TiRh4Be3 (P4/mmm), (001) surface; r²SCAN; surface energy 2.35 J/m²
La<sub>5</sub>Te<sub>5</sub>S<sub>2</sub>(001) slab (C2/m, No. 12); r2SCAN+rVV10; surface energy 0.65 J/m²
LiGeSbTe<sub>3</sub>(1-10) slab (P1, No. 1); r2SCAN+rVV10; surface energy 0.37 J/m²
MnV<sub>3</sub>Ta<sub>2</sub>(21-31) slab (R-3m, No. 166), spin-paired calculation; GGA-PBEsol; surface energy 3.45 J/m²
Zr<sub>3</sub>HfO(11-20) slab (R-3, No. 148); r²SCAN; surface energy 1.93 J/m²
TiTa2Mo (Immm), (112) surface; r²SCAN; surface energy 2.50 J/m²
Zn<sub>3</sub>Nb<sub>3</sub>N(100) slab (Fd-3m, No. 227); r2SCAN+rVV10; surface energy 2.77 J/m²
In<sub>2</sub>Ni<sub>3</sub>O<sub>8</sub>(31-1) slab (C2/m, No. 12); r²SCAN; surface energy 1.08 J/m²
TiMn<sub>3</sub>CaSr<sub>3</sub>O<sub>12</sub>(110) slab (Pma2, No. 28); r²SCAN; surface energy 1.27 J/m²
Zr<sub>2</sub>As<sub>3</sub>Se(001) slab (P-4m2, No. 115); r²SCAN; surface energy 0.65 J/m²
Mn<sub>3</sub>K<sub>2</sub>F<sub>8</sub>(100) slab (Cmmm, No. 65); r2SCAN+U; surface energy 0.44 J/m²
L10 TiGa (P4/mmm), (110) surface; LDA; surface energy 1.77 J/m²